Q: What does transition-state theory on HSE06-D3(BJ)//r2SCAN+rVV10 with a CCSD(T) cluster correction give for the reaction GeCl4(g) + H* → GeCl3* + HCl(g) (exchange with a surface group; the two bonds swap partners) at a surface Si atom on (110)-oriented Si surface capped with H atoms (A_cell = 1.25 nm²) (remark: not checked against measurements)?
A: The log10 of the gas-surface reaction rate per available site (s⁻¹) at a reactant partial pressure of 1 Torr and 400 °C is -15.3, the log10 of the gas-surface reaction rate per available site (s⁻¹) at a reactant partial pressure of 1 Torr and 600 °C is -11.1, the log10 of the gas-surface reaction rate per available site (s⁻¹) at a reactant partial pressure of 1 Torr and 800 °C is -8.5, the log10 of the gas-surface reaction rate per available site (s⁻¹) at a reactant partial pressure of 1 Torr and 1000 °C is -6.7, the log_10 k(400 °C) for barrier crossing by the adsorbed reactant (k in s⁻¹) is -6.9 and the log_10 k(600 °C) for barrier crossing by the adsorbed reactant (k in s⁻¹) is -2.3.